Formula & System & Functional & Remark & Fractional coverage based on van der Waals radii & Diameter of the widest gap between adsorbed molecules [angstrom] & Mean top-atom height of the adsorbed molecules above the surface [angstrom] \\
\hline
amorphous Al2O3 with 7.2 OH per nm² & inhibitor layer of methanethiol (bound by MeSH + OH* → CH3S* + H2O), 1.11 nm² cell, 0.9 molecules per nm² & r2SCAN+rVV10 & one patch of a glass that a learned potential made; the slab has a lower form & 0.17 & 9.4 & 2.0 \\
Ru (0001), bare & inhibitor layer of pyridine (bound by pyridine → pyridine*), inhibitor coverage 0.6 nm⁻² (molecules), 1.57 nm² cell & r2SCAN+rVV10 & - & 0.21 & 8.6 & 2.6 \\